Calculated properties

compound & system & theory & remark & result \\
\hline
pristine Mo(110) & Co atom (bonded to 5 C, and to 4 Mo of the surface) of intact adsorbed CoCp2, coverage 0.89 per nm² & PBEsol ΔSCF on r2SCAN+rVV10 geometries & not checked against measurements; partly dissociated, with a bond stretched by over 18%; less sure for a transition metal in a compound & core-level Co 2p3/2 binding-energy shift (relative to Co bonded to 7 C in gaseous CoCp(CO)2, after adding the adsorbate-free surface's work function) -3.01 eV \\
Ge(110) surface with its remaining dangling bonds terminated by H & reaction CH3* + H* → CH4(g) (recombinative desorption) at two top atoms that face each other across a trough (Ge-CH3 and Ge-H), 1.36 nm² cell & HSE06-D3(BJ)//r2SCAN+rVV10 with a ωB97M-V cluster correction & r2SCAN+rVV10 missed its lab check on barriers; a state with two lone dangling bonds may have a lower, spin-polarized form & activation barrier (from the start of the path) 2.81 eV \\
Mo atom added to borophosphosilicate glass (3 B : 2 P : 14 Si) & charge +1, Fermi level at mid-gap, mean over cells' lowest sites & HSE06 on r2SCAN geometries & not checked against measurements; the glass is a bond-switching model & solution energy (against a free Mo atom) -2.14 eV \\
a-InGaZnO (In:Ga:Zn = 3:1:1) & O atom (bonded to 3 In and 1 Ga; 3.96 Å from the defect) at an O vacancy holding two H (charge +2; as one H on metal and a hydroxyl; the missing O was bonded to 2 In and 1 Ga; nearest metals Ga at 1.7 Å, In at 2.3 Å, In at 2.9 Å, In at 3.3 Å and Zn at 3.4 Å) & DFT-r2SCAN & such values missed their lab check; a learned potential made the glass; includes a lasting rearrangement of the glass & quadrupole coupling C_Q of ¹⁷O -2.43 MHz; field-gradient asymmetry η 0.53 \\
clean Si(001)-(2×1) surface & band of the symmetric Ge-H stretch of GeH2 bonded to two Ge (one mode per cell) at the reacting site after the step Ge2H6(g) → Ge2H5* + H* (at neighbouring atoms of two dimers in one row (bare Si and bare Ge)), 2.4 nm² cell & DFT-PBEsol & the product may have lower forms & harmonic wavenumber 2061 cm-1 \\
HfO2 on SiO2/Si(001) & O atom (bonded to 1 Si at 1.62 Å and 1 Sb at 2.01 Å with an angle of 148°; bonded to the added Sb; 0.1 Å into the amorphous SiO2 from the Si/SiO2 interface at the channel's upper face) at a Si dangling bond (backed by two Si and one O) with Sb in place of the Si (charge 0; 0.3 Å into the Si from the Si/SiO2 interface at the channel's upper face) in a stack & HSE06 ΔSCF & atoms' shifts narrowly missed their lab check; one small model of the interface & core-level O 1s binding-energy shift (relative to the same atom without the defect) -0.91 eV \\
transition state of the gas-phase protolysis Ru(C2H5)Cp(CO)2 + PH3 → Ru(C2H5)(PH2)(CO)2 + CpH & singlet path & ωB97X-D3(BJ) & - & Ru-C distance (breaking bond) 2.50 Å; Ru-C Mayer bond order (breaking bond) 0.73; H-P distance (breaking bond) 1.75 Å; H-P Mayer bond order (breaking bond) 0.43; Ru-P distance (forming bond) 2.35 Å; Ru-P Mayer bond order (forming bond) 0.82 \\
a parallel bilayer of GaSe-type AlSe on PtSe2 in AbC AbbA stacking & sites lettered from the bottom, anions in capitals, strained to a common lattice & r2SCAN+rVV10 & not checked against measurements & calculated band gap 1.42 eV \\